Simulation summary

compound & case & functional & remark & result \\
\hline
amorphous form of InGaZnO4 & Zn atom (neighbours O at 1.94, 1.96, 1.97 and 2.13 Å; nearest metal Zn at 2.87 Å; 2.11 Å from the defect) at an O vacancy (charge +2; the missing O was bonded to 1 In and 3 Zn; nearest metals Zn at 2.0 Å, Zn at 2.1 Å, In at 2.3 Å, Zn at 2.6 Å and In at 3.2 Å) & HSE06 on r²SCAN geometries & such values missed their lab check; a learned potential made the glass & quadrupole coupling C_Q of ⁶⁷Zn 23.6 MHz; field-gradient asymmetry η 0.85 \\
amorphous oxide of Ga and Zn in the atomic ratio 1:5 & Zn atom (with a share of the trapped electrons; neighbours O at 1.88, 1.99 and 2.09 Å; nearest metal Zn at 2.49 Å; 1.83 Å from the defect) at an O vacancy (charge 0; the missing O was bonded to 1 Ga and 3 Zn; nearest metals Zn at 1.3 Å, Zn at 1.6 Å, Zn at 1.8 Å, Ga at 2.3 Å and Zn at 3.3 Å) & r2SCAN & such values missed their lab check; a learned potential made the glass & quadrupole coupling C_Q of ⁶⁷Zn -14.0 MHz; field-gradient asymmetry η 0.57 \\
amorphous In-Ga-Zn oxide (In:Ga:Zn = 1:2:1) & Zn atom (bonded to 4 O; 3.86 Å from the defect) at an O vacancy holding one H (charge +1; as H on metal; the missing O was bonded to 3 Ga; nearest metals Ga at 1.9 Å, Ga at 2.3 Å, Ga at 2.3 Å, Zn at 2.5 Å and Ga at 3.4 Å) & LAK on r²SCAN geometries & such values missed their lab check; a learned potential made the glass & quadrupole coupling C_Q of ⁶⁷Zn 26.7 MHz \\
amorphous oxide of Ga and Zn in the atomic ratio 1:2 & Zn atom (bonded to 4 O; 3.16 Å from the defect) at interstitial H (charge -1; as a hydroxyl; nearest metals Ga at 2.3 Å, Ga at 2.5 Å, Ga at 2.6 Å, Zn at 3.1 Å and Zn at 3.1 Å) & LAK on r²SCAN geometries & such values missed their lab check; a learned potential made the glass; metals trap two of the electrons, and in HSE06 such forms are almost never as stable as charge +1 & quadrupole coupling C_Q of ⁶⁷Zn 19.6 MHz \\